{"formula": "HfN", "sg": "Fm-3m", "case": "V_N–Cl complex, chlorine with 6 Hf and 12 N in its coordination shell", "xc": "r2SCAN", "remark": "rough, from a coarse k-mesh", "V_rel [Å^3]": 11.1}
{"formula": "N_Si–H complex near the Si(001)/HfO2 interface", "case": "depth 2.1 Å in the Si, upper (001) face against HfO2, interface 1", "xc": "r2SCAN", "remark": "one site in one model; its depth differs with its charge; includes a wider rearrangement of the stack; not checked against measurements", "E_bind (isolated H atom reference, EF = E_VBM(Si), > 0 if bound) [eV]": 3.02}
{"formula": "pristine Cu(111)", "case": "C atom (bonded to 3 C) of intact adsorbed (1,3-cyclohexadiene)(methylcyclopentadienyl)iridium, θ = 0.67 nm⁻²", "xc": "r²SCAN ΔSCF on r²SCAN+rVV10 geometries", "remark": "its lab check passed, but had no case like this; partly dissociated, with a bond stretched by over 18%", "BE(C 1s) relative to the Fermi edge with single-line experimental calibration [eV]": 284.07}
{"formula": "amorphous In-Ga mixed oxide with a molar In-to-Ga ratio of 1:2", "case": "O atom (neighbours Ga at 1.82 Å (which has 4 O), Ga at 1.87 Å (4 O), In at 2.14 Å (5 O)), defect-free, melt-quenched sample 7, broadened by 1 eV, energy scale aligned to the experimental peak of ZnO", "xc": "r²SCAN with a full core hole", "remark": "such values missed their lab check; a learned potential made the glass", "O K-edge onset energy (σ = 0.25 Mb) [eV]": 532.61, "centroid energy of the O K-edge absorption spectrum between 528 and 548 eV [eV]": 538.68, "O K-edge NEXAFS peak position (1st of 4) [eV]": 534.2, "hν at the 2nd of 4 O K-edge absorption maxima [eV]": 536.8, "oxygen K-edge NEXAFS peak position (3rd peak out of 4) [eV]": 538.2, "O K-edge XANES peak energy (peak 4 of 4) [eV]": 540.2}